compound & space group & functional & calculated band gap [eV] & lab value \\
\hline
orthorhombic Sr₄AuN₂ & Cmcm & HSE06 & 0.00 & - \\
RbCr$_5$O$_8$ & C2/m, monoclinic & r2SCAN+U & 2.69 & - \\
KVCl$_4$ & I4$_1$/amd, tetragonal & HSE06 & 3.43 & - \\
Ba$_2$Y$_2$Ge$_4$O$_{13}$ & C2/c, monoclinic & HSE06 & 5.50 & - \\
NiSi$_4$P$_4$ & P1, triclinic & HSE06 & 0.14 & - \\
Au$_4$BrCl$_3$ & Cmm2, orthorhombic & HSE06 & 2.76 & - \\
HgFe$_2$Br$_6$Cl$_2$ & P$\bar{3}$, trigonal & HSE06 & 2.53 & - \\
Na$_2$Cu$_2$CrSe$_4$ & C2/m, monoclinic & r2SCAN & 0.00 & - \\
NiCo2Mn3(PO4)6 & P1 & HSE06 & 1.69 & - \\
AgHgInF$_6$ & P4$_2$nm, tetragonal & HSE06 & 2.10 & - \\
Na$_4$LaCe$_3$S$_8$ & R$\bar{3}$m, rhombohedral & HSE06 & 2.98 & - \\
AgSbS$_2$ & Fdd2, orthorhombic & HSE06 & 1.14 & AgSbS2 (phase not stated): band gap 1.73 eV \\
Rb$_2$Na$_4$P$_6$O$_{18}$·6H$_2$O & P$\bar{1}$, triclinic & r2SCAN & 5.90 & - \\
Ba$_3$Mn$_2$O$_6$ & I4/mmm, tetragonal & HSE06 & 0.48 & - \\
Tl2UO2S2 & C2/m & HSE06 & 1.87 & - \\
BaGa2As & Cm & HSE06 & 0.00 & - \\
C$_{20}$H$_{24}$Cd$_2$Cl$_4$N$_2$O$_4$ & P$\bar{1}$, triclinic & HSE06 & 2.89 & - \\
NiVO$_3$ & P$\bar{1}$, triclinic & HSE06 & 2.68 & - \\
Cs$_3$SbTe$_4$ & I$\bar{4}$3m, cubic & HSE06 & 1.54 & - \\
ushkovite (MgFe$_2$(PO$_4$)$_2$(OH)$_2$·8H$_2$O) & - & HSE06 & 3.84 & - \\
Ca$_3$Ge & Cmcm, orthorhombic & r2SCAN & 0.00 & - \\
La4Se3 & R-3m & HSE06 & 0.00 & - \\
NaLaEuF$_6$ & P3, trigonal & HSE06 & 3.22 & - \\
SrLaNpO$_6$ & P$\bar{3}$1c, trigonal & HSE06 & 3.00 & - \\